DFT results

r2SCAN meta-GGA run on alpha-GaBr2 (Pnna), (001) surface, 15.0 Å film finished: computed band gap = 3.53 eV
PET-OMAD-S (machine-learned potential) run on Cd4SeS3 (Amm2) finished: average volume per atom = 25.6 Å³ per atom
r2SCAN meta-GGA run on gamma-Ag2WO4 finished: directional harmonic mean hole mass ⟨1/m_h*⟩⁻¹ = 2.438 m_e
r²SCAN+D3(BJ)-ATM run on CaYSe2F(100) surface (P4/nmm), 5.9-Å-thick slab (remark: doubtful: the cell's symmetry or starting geometry may have kept it from a lower structure) finished: surface energy per unit area = 1.03 J/m2
optPBE-vdW run on Ba4Pd3 (I-43d), Au incorporated on the Pd sublattice (AuPd), substitution level 1/12 finished: DOS within ~0.4 eV of E_F = 0.579 states/eV per atom
DFT-LDA run on orthorhombic Ga2Se3 (Imm2), Al substituting for Ga, 1 in 18 finished: ΔE_sub = -0.70 eV
WC run on V3Si (Fm-3m) finished: DOS within ~0.4 eV of E_F = 1.075 states/eV per atom
GW (G0W0 from r²SCAN) run on AlAsSe3 (C2/m), neutral Se-site vacancy (VSe) (next to 3 Al), 30-atom supercell finished: computed largest energy gap near the Fermi level = 1.519 eV, computed HOMO-LUMO gap = 1.519 eV